Calculated properties

ErRuSi (P4/nmm)
functional: DFT-r2SCAN
density: 8.78 g/cm³
energy above competing phases: 10 meV/atom
states at Fermi level: 0.55 per eV per atom